Simulation summary

With r2SCAN, we obtain for TiGe2O6 (P42/mnm) (temperature: 300, grain: 20) a lattice thermal conductivity along the most conductive direction at 300 K (BTE, r2SCAN) of 19.83 W/m-K, an average LTC at 300 K excluding isotope scattering, from r2SCAN Boltzmann transport calculations of 17.65 W/m-K, a relative weight of four-phonon processes in the scattering of heat-conducting phonons at 300 K (r2SCAN Boltzmann transport) of 4 % and a κ-weighted median phonon MFP (r2SCAN, BTE, 300 K) of 48.1 nm.
With r²SCAN+rVV10, we obtain for orthorhombic Au1 Cs2 Sb1 (Cmcm, No. 63) a volumetric mass density of 5.97 g/cm3, an E_hull (compound itself excluded from the hull) of -35 meV per atom and a cohesive energy per atom of 2.66 eV atom⁻¹.
Calculations on orthorhombic H3 Li2 Pt2 (Pmmm, No. 47) with PBEsol yield a volumetric mass density of 10.71 g/cm3 and an electronic density of states at the Fermi level N(EF) of 0.16 per eV per atom.
With PBEsol, we obtain for hexagonal H1 Pt5 Th3 (P-62m, No. 189) a volumetric mass density of 16.15 g/cm3 and an electronic density of states at the Fermi level N(EF) of 0.57 per eV per atom.
With r2SCAN, we obtain for orthorhombic Cu2 F5 K1 (Cmmm, No. 65) a volume of 12.8 Å3/atom.
Calculations on BeSnF4 (C2) with r2SCAN yield a volume of 14.6 Å3/atom.
Calculations on trigonal In1 Sb1 Se1 (P3m1, No. 156) with r²SCAN+rVV10, averaged at 300 K yield an average hole effective mass of 0.14 m_0.
With HSE06, we obtain for monoclinic Ca2 O6 Rb2 Te1 (C2/m, No. 12) a theoretical VBM–CBM gap of 4.39 eV.
Calculations on monoclinic Ag1 Au1 Cs2 S2 (C2/m, No. 12) with r²SCAN+rVV10 yield a highest zone-centre vibrational wavenumber excluding the longitudinal-optical (LO) shift of 329 cm⁻¹, a strongest Raman mode frequency of 274 cm⁻¹, a dS/dΩ of the strongest Raman line with ω > 50 cm⁻¹ of 126.1 10⁻⁹ per cm and steradian, a total Raman scattering efficiency above 50 cm⁻¹ (excluding LO modes) of 388.8 10⁻⁹ per cm and steradian and an integrated intensity of the strongest Raman peak relative to the total above 50 cm⁻¹ (LO modes excluded) of 32 %.
Calculations on rhombohedral Ag3 As2 Rb3 (R-3m, No. 166) with r²SCAN+rVV10 with independent particles and r²SCAN+rVV10's gap yield an electronic contribution to the relative permittivity at the independent-particle level of 7.84 and a polarization-dependent absorption edge shift of 0.69 eV.
Calculations on hexagonal Be3 Dy1 Pt2 (P6/mmm, No. 191) with r²SCAN with the coupling to phonons yield a γ (r2SCAN) of 6.95 mJ/(mol K²).
Calculations on cubic Al3 B4 Na3 O12 (F-43c, No. 219) with r2SCAN yield a volumetric mass density of 2.01 g/cm3, an E_hull (compound itself excluded from the hull) of 18 meV per atom and a cohesive energy per atom of 6.07 eV atom⁻¹.
With r2SCAN, we obtain for SrMnHgP2 (P21/m) a volume of 22.6 Å3/atom.
With r2SCAN, we obtain for hexagonal B2 Ru3 Th1 (P6/mmm, No. 191) a net magnetization of 0.00 μ_B/atom.
Calculations on monoclinic O13 Rb2 W4 (P2, No. 3) with r2SCAN yield a net magnetization of 0.00 μ_B/atom.
With r2SCAN, we obtain for hexagonal ordered Hf2Ga0.5Al0.5C (P-6m2, No. 187) a volumetric mass density of 10.58 g/cm3, an E_hull (compound itself excluded from the hull) of 26 meV per atom, a cohesive energy per atom of 6.70 eV atom⁻¹ and an electronic density of states at the Fermi level N(EF) of 0.27 per eV per atom.
With r2SCAN, we obtain for hexagonal As3 Ba2 Cu3 Na1 (P-62m, No. 189) a ΔHf of -0.72 eV atom⁻¹.
With r²SCAN+rVV10, we obtain for triclinic Br4 Cl1 O4 Y1 (P-1, No. 2) a volumetric mass density of 3.95 g/cm3 and a cohesive energy per atom of 3.10 eV atom⁻¹.
With r²SCAN+rVV10, we obtain for monoclinic Br1 I3 In3 Tl1 (Pm, No. 6) a volume of 35.5 Å3/atom.
With r²SCAN+D4, we obtain for HgTe (P3221) a ΔHf of -0.16 eV atom⁻¹. As measured, HgTe (F-43m) has a formation enthalpy of -7.6 kcal/mol (298 K).
Calculations on phenacite (beryllium silicate) with r²SCAN+rVV10 (remark: without LO-TO splitting) yield an ω_max(Γ) of 1035 cm⁻¹.
With r2SCAN, we obtain for Li4Ti11B6O12 (P-62m) a volume of 8.8 Å3/atom.
With r2SCAN, we obtain for YZnSn (P63/mmc) a ΔHf of -0.69 eV atom⁻¹.
With r2SCAN, we obtain for ScZr3Ni2 (Pmc21) a volume of 18.8 Å3/atom.
With PET-OMAD, anharmonic (SCPH), static frequency at 300 K (on a structure that the potential relaxed and DFT didn't), we obtain for tetragonal Ba1 Cs1 P1 (P4/nmm, No. 129) (temperature: 300) a static frequency of the lowest Γ-point optical phonon at 300 K from SCPH with a machine-learned potential of 25 cm⁻¹.
Calculations on inverse perovskite Tb3InN with phonons alone in PBEsol, at 300 K yield an electron MFP at 300 K of 10.3 nm.
Calculations on orthorhombic Ag1 As1 Mo1 O6 (Pna21, No. 33) with r2SCAN yield a theoretical VBM–CBM gap of 2.15 eV.
Calculations on orthorhombic As1 B1 Mg1 O4 (Pnma, No. 62) with HSE06 yield a ΔHf of -2.11 eV atom⁻¹.
With r²SCAN+rVV10, we obtain for monoclinic ordered CsI2.5Br0.5 (Cm, No. 8) a volume of 45.8 Å3/atom.
Calculations on tetragonal bismuth arsenate (I41/amd, No. 141) with r2SCAN yield a net magnetization of 0.00 μ_B/atom.
Calculations on C49 hafnium disilicide with r2SCAN yield an electron-phonon resistivity at 300 K of 16.8 uOhm cm. As measured, it has a resistivity of 45 μΩ cm (single crystal, high-purity bulk).
Calculations on Pd3HgTlSe2 (R-3m) with r2SCAN yield a theoretical VBM–CBM gap of 0.00 eV.